Calculated properties

Ca7Pd3 (P63mc) by r2SCAN → formation energy from the elements -0.5 eV atom⁻¹
Zr2Mn2Sn (Cmmm) by r2SCAN → average volume per atom 19 Å³/atom
cubic copper gallium chromium selenide (CuGaCr$_{4}$Se$_{8}$) (F$\bar{4}$3m) by r2SCAN → magnetisation μ$_{0M}$ 0.48 T
cubic cerium europium cobalt hydride (CeEuCoH$_{6}$) (F$\bar{4}$3m) by r2SCAN → E$_{hull}$ 17 meV/atom, E$_{coh}$ 3.34 eV atom⁻¹, density 6.25 g/cm^3